{"formula": "In4Se5Sr3", "sg": "P-3m1", "xc": "r2SCAN+rVV10", "net magnetic moment μ [Bohr magnetons per atom]": 0.00}
{"formula": "LiSi2Y4Zn", "sg": "I4/mcm", "xc": "r2SCAN", "ρ [g/cm^3]": 4.25, "cohesive energy [eV per atom]": 4.17, "electronic DOS g(E_F) [per eV per atom]": 0.775}